Simulation summary

| crystal | symmetry | case | functional | remark | result |
|---|---|---|---|---|---|
| VAlN2H | P-6m2 | neutral vanadium-site vacancy, 35-atom supercell, +2% in-plane biaxial strain, (0001)-oriented in the ordered crystal's frame | PW91 | - | DOS within ~0.4 eV of EF 0.221 states/eV per atom; total magnetic moment per cell 0.003 μB; maximum atom-resolved spin moment 0.001 μB |
| ordered Hf0.5Ti0.5Ga2 | I-4m2 | neutral Ga-site vacancy (next to 6 Ga, 4 Hf and 2 Ti), supercell size: 24 atoms | PBE | - | DOS within ~0.4 eV of EF 0.444 states/eV per atom |
| tungsten tetraboride (WB4) | Immm | Mo dopant on a W site, (001)-oriented, in-plane biaxial strain of +1.5%, 1 of 6 sites doped | r²SCAN | - | DOS within ~0.4 eV of EF 0.098 states/eV per atom |
| Al2Ti4CN | P-3m1 | - | PBEsol | - | DOS within ~0.4 eV of EF 0.425 states/eV per atom |
| intermetallic ThPd | Pnma | Ag dopant on a Pd site, substituted fraction x = 1/16 | r²SCAN | - | DOS within ~0.4 eV of EF 0.839 states/eV per atom |
| intermetallic FeCoNi | P3m1 | Pt dopant on a Fe site, substituted fraction x = 1/9 | PBEsol | - | DOS within ~0.4 eV of EF 1.201 states/eV per atom; spin polarization near the Fermi level -49.75 %; total magnetic moment per cell 40.79 μB; maximum atom-resolved spin moment 2.439 μB |
| intermetallic Li2CdPd | Fm-3m | neutral Pd antisite on the Cd site, supercell size: 32 atoms | PW91 | - | DOS within ~0.4 eV of EF 0.306 states/eV per atom |
| tantalum tungsten molybdenum sulfide (TaW2MoS8) | Pmm2 | Bi dopant on a W site (site 1 of 2), substituted fraction x = 1/4 | rVV10 | - | DOS within ~0.4 eV of EF 0.194 states/eV per atom |
| iridium oxide (IrO2) | P42/mnm | neutral O interstitial, supercell size: 24 atoms | LDA | - | DOS within ~0.4 eV of EF 0.472 states/eV per atom |
| tungsten ruthenium iridium oxide (WRuIr2O8) | Pmmm | neutral O-site vacancy (next to 2 Ir and 1 Ru), supercell size: 24 atoms | PBE | - | DOS within ~0.4 eV of EF 0.507 states/eV per atom |
| B31 nickel monosilicide | - | Au dopant on a Ni site, dopant: Au, 25% | PBE | - | DOS within ~0.4 eV of EF 0.372 states/eV per atom |
| intermetallic Au3AgCu2Sn2 | Pm | - | WC | - | DOS within ~0.4 eV of EF 0.271 states/eV per atom |
| Pd3AuInSn | P3m1 | neutral In vacancy, 36-atom cell | r²SCAN | - | DOS within ~0.4 eV of EF 0.409 states/eV per atom |
| tungsten rhenium oxide (WReO6) | Fm-3m | Ta dopant on a W site, substituted fraction x = 1/4 | r²SCAN | doubtful | DOS within ~0.4 eV of EF 0.138 states/eV per atom |
| intermetallic VW | Pm-3m | - | PBEsol | - | DOS within ~0.4 eV of EF 0.768 states/eV per atom; polarization-averaged intraband plasma energy 7.872 eV; orientation-averaged ρλ product 5.873 10⁻¹⁶ Ω m²; mixing energy relative to V and W in the Im-3m structure -83.07 meV per atom |
| Nb2SiN | Amm2 | - | r2SCAN+rVV10 | - | DOS within ~0.4 eV of EF 0.421 states/eV per atom |
| platinum (Pt) | - | - | r2SCAN+rVV10 | doubtful: the average over energy may be far from the value at the Fermi level itself, and can even change the other way | DOS within ~0.4 eV of EF 1.437 states/eV per atom |
| Ge4TeS3Se4 | - | nanosheet | PBE | - | DOS within ~0.4 eV of EF 0.294 states/eV per atom |
| Fe2OSe | Cmmm | Cl substituting for O, 1 in 8 | PBEsol | - | DOS within ~0.4 eV of EF 0.962 states/eV per atom; spin polarization near the Fermi level 0.98 %; total magnetic moment per cell 1.591 μB; maximum atom-resolved spin moment 2.737 μB |
| strontium platinum silver arsenide (Sr2PtAgAs2) | P-6m2 | neutral Pt antisite on the Ag site, supercell size: 24 atoms | BLYP | doubtful: the average over energy may be far from the value at the Fermi level itself, and can even change the other way | DOS within ~0.4 eV of EF 0.382 states/eV per atom |
| ordered Hf0.25Ti0.75 | P4/mmm | Ta dopant on a Hf site, substituted fraction x = 1/8 | LDA | - | DOS within ~0.4 eV of EF 1.714 states/eV per atom |
| Cr2Nb2CN | P4mm | Cl dopant on a N site, substituted fraction x = 1/4 | PBEsol | - | DOS within ~0.4 eV of EF 0.531 states/eV per atom |
| Cd4SeS3 | Pm-3m | - | revPBE | doubtful | DOS within ~0.4 eV of EF 0.078 states/eV per atom |
| C15 Mo2Zr | Fd-3m | - | r²SCAN | - | DOS within ~0.4 eV of EF 0.577 states/eV per atom |